compound, space group, functional, result
tetragonal LaFeAsO, -, r²SCAN, density 6.48 g/cm³; energy above competing phases -93 meV/atom; cohesive energy 5.59 eV/atom
BaMg₆Ag₄, P-6m2, r²SCAN, volume 23 Å³/atom
Sr3Au11, Immm, r²SCAN, net magnetic moment 0.0 μB/atom
orthorhombic YbCoO₃, -, r²SCAN, formation energy -2.4 eV/atom